Calculated properties

RPBE on r2SCAN+rVV10 geometries predicts that isolated Ta atom on free-standing monolayer h-BN with a four-atom hole (one N and its 3 neighbours) passivated by one H on each of its 6 rim atoms (remark: not checked against measurements) has a barrier to pass through the sheet from where it lands of 0.77 eV.
rev-vdW-DF2 on r2SCAN+rVV10 geometries predicts that one Ta atom on free-standing monolayer 1H-MoS2 with two neighbouring empty S columns (remark: not checked against measurements; leaving the opening costs more) has a barrier to pass through the sheet from where it lands of 1.80 eV.
RPBE on r2SCAN+rVV10 geometries predicts that one Co atom adsorbed on freestanding graphene with an SW defect (remark: not checked against measurements) has a barrier to pass through the sheet from where it lands of 2.56 eV.
rev-vdW-DF2 on r2SCAN+rVV10 geometries predicts that one Al atom on a free-standing trigonal-prismatic (1H) WS2 monolayer missing two adjacent S atoms from its upper face (remark: not checked against measurements; assumes that the spin changes freely) has a barrier to pass through the sheet from where it lands (from above) of 3.22 eV and a barrier to pass through the sheet from where it lands (from below) of 2.99 eV.
r2SCAN+rVV10 gives single aluminum adatom on suspended monolayer ZrS2 (1T polytype) without defects (remark: not checked against measurements; may not be converged) a barrier to pass through the sheet from where it lands of 2.88 eV.
HSE06+rVV10 on r2SCAN+rVV10 geometries gives one Ti atom on free-standing pristine monolayer 1H-WSe2 (remark: not checked against measurements; a trap on the path costs more to leave; the highest hop lies on one face, not in the crossing; assumes that the spin changes freely) a barrier to pass through the sheet from where it lands of 0.86 eV.
HSE06+rVV10 on r2SCAN+rVV10 geometries predicts that one Mn atom on free-standing pristine graphene, at 6% biaxial tension (remark: not checked against measurements; assumes that the spin changes freely) has a barrier to pass through the sheet from where it lands of 3.45 eV.
r2SCAN+rVV10 predicts that one zirconium atom on free-standing graphene with a six-atom hole (one ring) whose 6 rim atoms are replaced by nitrogen (remark: not checked against measurements; the atom falls into the opening, which then holds it; leaving the opening costs more) has a barrier to pass through the sheet from where it lands of 0.00 eV.